IrLaTa (No. 129) by r²SCAN -> states at Fermi level with spin-orbit coupling 0.72 per eV per atom, cohesive energy with spin-orbit coupling 6.52 eV/atom
Pd5AuAl3 (P63/mcm) by r²SCAN -> states at Fermi level with spin-orbit coupling 0.32 per eV per atom
LaScAu4 (P4/mmm) by r²SCAN -> states at Fermi level with spin-orbit coupling 0.46 per eV per atom
B2 plutonium monotelluride by r2SCAN+rVV10 -> states at Fermi level with spin-orbit coupling 0.94 per eV per atom
Ti5Ta2Nb4 (C2/m) by r²SCAN -> states at Fermi level with spin-orbit coupling 1.45 per eV per atom, cohesive energy with spin-orbit coupling 5.73 eV/atom
Sn6Sb2AsTe3 (C2/m) by r2SCAN+rVV10 -> states at Fermi level with spin-orbit coupling 0.55 per eV per atom
BaSrPt8B2 (P6/mmm) by r²SCAN -> states at Fermi level with spin-orbit coupling 0.43 per eV per atom
La4IrCu3 (Pmm2) by r²SCAN -> states at Fermi level with spin-orbit coupling 0.80 per eV per atom, cohesive energy with spin-orbit coupling 4.51 eV/atom